{"formula": "NiAs2O4", "sg": "P42/mbc", "xc": "r²SCAN+U (on a learned potential's structures, which DFT didn't relax again where its forces were small, with any size correction from that potential's own relaxations)", "remark": "here with no correction for the supercell's size", "oxygen vacancy migration energy for three-dimensional diffusion [eV]": 1.47}
{"formula": "Ti3Sn7O20", "sg": "Cmmm", "xc": "r²SCAN (on a learned potential's structures, which DFT didn't relax again where its forces were small, with any size correction from that potential's own relaxations)", "oxygen vacancy migration energy for three-dimensional diffusion [eV]": 1.68}
{"formula": "Sr2Cu3O5", "sg": "Cmmm", "xc": "r²SCAN+U (on a learned potential's structures, which DFT didn't relax again where its forces were small, with any size correction from that potential's own relaxations)", "remark": "here with no correction for the supercell's size", "oxygen vacancy migration energy for three-dimensional diffusion [eV]": 1.67}
{"formula": "tetragonal SrTiO3", "case": "ion: O, by: vacancy, directions: 3", "xc": "r²SCAN (on a learned potential's structures, which DFT didn't relax again where its forces were small, with any size correction from that potential's own relaxations)", "oxygen vacancy migration energy for three-dimensional diffusion [eV]": 0.48}
{"formula": "Hf2SnO6", "sg": "C2/m", "xc": "r²SCAN+U (on a learned potential's structures, which DFT didn't relax again where its forces were small, with any size correction from that potential's own relaxations)", "remark": "here with no correction for the supercell's size", "oxygen vacancy migration energy for three-dimensional diffusion [eV]": 1.46}
{"formula": "hexagonal perovskite Ba5Ta4O15", "xc": "r²SCAN (on a learned potential's structures, which DFT didn't relax again where its forces were small, with any size correction from that potential's own relaxations)", "oxygen vacancy migration energy for three-dimensional diffusion [eV]": 2.03}
{"formula": "AgTaWO6", "sg": "R3", "xc": "r²SCAN (on a learned potential's structures, which DFT didn't relax again where its forces were small, with any size correction from that potential's own relaxations)", "oxygen vacancy migration energy for three-dimensional diffusion [eV]": 0.60}
{"formula": "CaFe2O4-type SrY2O4", "case": "ion: O, by: vacancy, directions: 3", "xc": "r²SCAN (on a learned potential's structures, which DFT didn't relax again where its forces were small, with any size correction from that potential's own relaxations)", "oxygen vacancy migration energy for three-dimensional diffusion [eV]": 1.37}